Calculated properties

Within PET-OMat-S (machine-learned potential), Mg1 S2 Sn1 [P4/mmm] is found to have a Voigt–Reuss–Hill shear modulus of 32.95 GPa, a Hill Young's modulus E<sub>H</sub> of 84.23 GPa, an elastic constant C<sub>11</sub> of 104.0 GPa, an elastic constant C<sub>12</sub> of 59.64 GPa, an elastic constant C<sub>13</sub> of 26.80 GPa and an elastic constant C<sub>33</sub> of 134.6 GPa.